First-principles data

W3MoSi8 (P2/m), As substituting for Si (site 4 of 4), 1 in 16 / DFT (PBEsol) (remark: doubtful: it includes the strain energy of another functional's geometry) / ΔE_sub: 1.29 eV
ZrAl3 (C2/m), Zn substituting for Al (site 3 of 3), 1 in 24 / MACE-MPA-0 (machine-learned potential) / ΔE_sub: 0.21 eV